Simulation summary

crystal, case, functional, transition-state Bader charge of the reacting P atom [e], transition-state Bader charge of the reacting C atom [e]
clean InP(001)-2×4 with mixed dimers, "reaction In(CH3)3(g) → In(CH3)2* + CH3* (dissociative adsorption; In(CH3)2 goes to the P atom and CH3 to the In atom) at the two atoms of one dimer (bare In and bare P), 2.77 nm² cell", r2SCAN+rVV10, -0.98, -0.47